First-principles data

VSnS2Se2 [P-3m1], Sb substituting for Sn, 1 in 4 by mBEEF → N(E) within ~0.4 eV of E_F 0.362 states/eV per atom, spin polarisation near the Fermi level 65.05 %, total magnetic moment per cell 4.427 μ_B, maximum local spin moment 1.612 μ_B
IrNaS2 [P-3m1, No. 164] by PET-OMat-S+D3(BJ) (machine-learned potential) → atomic volume 18 Å^3/atom
Ga3V5 [I-4m2, No. 119], neutral Ga-site vacancy (v_Ga) (next to 2 Ga and 10 V), vanadium-rich, 32 atoms/cell by HSE (remark: doubtful: it includes the strain energy of another functional's geometry) → E_f 2.5 eV
TaLu3O7 [C2221, No. 20], Pb substitutional on Lu (PbLu) (7-fold site), 1 out of 12 by r2SCAN+rVV10 → theoretical largest E_g near the Fermi energy 2.233 eV, theoretical E_LUMO − E_HOMO 0.452 eV